DFT results

With r2SCAN meta-GGA, we obtain for Al2IrO6 (space group P-31c) a G-modulus of 125 GPa and a Young's modulus of 315 GPa.